BaAgB9O15 (space group #161) | r2SCAN | one-dimensional r.m.s. amplitude of vibration of silver atoms at 0 K: 0.052 Å | one-dimensional r.m.s. amplitude of vibration of barium atoms at 0 K: 0.042 Å | one-dimensional r.m.s. amplitude of vibration of boron atoms at 0 K: 0.055 Å | one-dimensional r.m.s. amplitude of vibration of oxygen atoms at 0 K: 0.061 Å
Tl2O (thallium(I) oxide) (space group #166) | r2SCAN+rVV10 | one-dimensional r.m.s. amplitude of vibration of thallium atoms at 0 K: 0.039 Å | one-dimensional r.m.s. amplitude of vibration of oxygen atoms at 0 K: 0.074 Å
beta-potassium ditelluride | r2SCAN+rVV10 | one-dimensional r.m.s. amplitude of vibration of potassium atoms at 0 K: 0.069 Å | one-dimensional r.m.s. amplitude of vibration of tellurium atoms at 0 K: 0.050 Å
BaZnS2 (space group Pnma) | r2SCAN+rVV10 | one-dimensional r.m.s. amplitude of vibration of barium atoms at 0 K: 0.041 Å | one-dimensional r.m.s. amplitude of vibration of zinc atoms at 0 K: 0.047 Å | one-dimensional r.m.s. amplitude of vibration of sulfur atoms at 0 K: 0.057 Å
Bi4Si3O12 (space group I-43d) | r2SCAN | one-dimensional r.m.s. amplitude of vibration of bismuth atoms at 0 K: 0.031 Å | one-dimensional r.m.s. amplitude of vibration of silicon atoms at 0 K: 0.041 Å | one-dimensional r.m.s. amplitude of vibration of oxygen atoms at 0 K: 0.062 Å
NiGa5 (space group #140) | r2SCAN | one-dimensional r.m.s. amplitude of vibration of nickel atoms at 0 K: 0.044 Å | one-dimensional r.m.s. amplitude of vibration of gallium atoms at 0 K: 0.047 Å
Dy4B6O15 (space group #15) | r2SCAN | one-dimensional r.m.s. amplitude of vibration of dysprosium atoms at 0 K: 0.030 Å | one-dimensional r.m.s. amplitude of vibration of boron atoms at 0 K: 0.049 Å | one-dimensional r.m.s. amplitude of vibration of oxygen atoms at 0 K: 0.051 Å
YCuAl (space group #189) | r2SCAN | one-dimensional r.m.s. amplitude of vibration of yttrium atoms at 0 K: 0.040 Å | one-dimensional r.m.s. amplitude of vibration of copper atoms at 0 K: 0.046 Å | one-dimensional r.m.s. amplitude of vibration of aluminum atoms at 0 K: 0.053 Å